Formula; Symmetry; Case; Method; Remark; Substitution energy [eV]
B2 iron monosilicide; -; Pb_Si, 1 in 16; PET-MAD-S 1.6 (machine-learned potential); -; 5.2
tetragonal HfSn₂SiO₈; I4̄m2; Al_Si, 1 in 4; r2SCAN-L; doubtful: it includes the strain energy of another functional's geometry; 2.0
Ti3Ni2Au3; P-62m; Ta substituting for Ti, 1 in 9; r2SCAN; -; 0.9
β-Ga2Se3; Cc; Cr substituting for Ga (site 2 of 2), 1 in 12; r2SCAN; -; 0.9
orthorhombic Ca₂Cu₄GeAs₃; C222; Sb_As (4-fold site), 1 in 9; PBEsol; -; 0.4
ilmenite cadmium metastannate; R3̄; H_O, 1 in 24; LDA; doubtful: it includes the strain energy of another functional's geometry; 4.2
Mg3Y3Cu2Zn; P31m; Ni substituting for Cu, 1 in 6; PBEsol; -; -0.3
hexagonal YV₆Sn₆; P6/mmm; Sb_Sn (6-fold site), 1 in 18; PET-OMAD-S (machine-learned potential); -; -0.2
tetragonal MgTiTa; P4/nmm; W_Ta, 1 in 8; r2SCAN+SOC; doubtful: it includes the strain energy of another functional's geometry; -0.1
hexagonal HfTi₆SiC₄; P6̄m2; Zr_Ti (site 2 of 3), 1 in 24; r2SCAN; -; 0.3
Rh2Ga2Ge; P-3m1; Al substituting for Ga, 1 in 12; PBEsol; -; -0.5
rhombohedral Ta₆Mo; R3̄m; W_Ta (next to 3 Mo and 11 Ta), 1 in 24; PBEsol; -; 0.0
cubic Zr₄Bi₃; I4̄3d; Sn_Bi, 1 in 12; HSE06; -; -0.4
tetragonal lead diselenide; I4/mcm; Ir_Pb, 1 in 8; LDA; doubtful: it includes the strain energy of another functional's geometry; 1.8
monoclinic PoSbI; C2/m; Se_I, 1 in 12; HSE06+D3(BJ); doubtful: it includes the strain energy of another functional's geometry; 1.4
triclinic ordered Bi₂S₀.₅Te₂.₅; P1; Cd_Bi (site 4 of 4), 1 in 12; LDA; doubtful: it includes the strain energy of another functional's geometry; 0.3
vanadium aluminum carbide MAX phase; P6₃/mmc; Ge_C, 1 in 8; HSE06; doubtful: it includes the strain energy of another functional's geometry; 5.4
tetragonal CuCo₂Te₄; I4₁/amd; Sb_Te, 1 in 16; HSE06; -; 0.8
full-Heusler FeCo₂Ga; -; Au_Co, 1 in 16; SevenNet-0 (machine-learned potential); -; 1.2
zinc-blende BeSe; F-43m; Bi substituting for Be, 1 in 27; LDA; doubtful: it includes the strain energy of another functional's geometry; 4.9
monoclinic ordered Sn₀.₂Si₀.₈; Cm; B_Si (site 2 of 5), 1 in 24; LDA; doubtful: it includes the strain energy of another functional's geometry; 0.6
monoclinic Cu₆Zn₃Sn₃S₈Se₄; Cm; Cd_Zn (site 1 of 3), 1 in 6; BEEF-vdW; doubtful: it includes the strain energy of another functional's geometry; 0.4
SnSb2Te4; R-3m; Au substituting for Sn, 1 in 4; HSE06; doubtful: it includes the strain energy of another functional's geometry; 1.1
orthorhombic BeSnPAs; I2₁2₁2₁; Ga_Sn, 1 in 8; HSE06; doubtful: it includes the strain energy of another functional's geometry; 0.2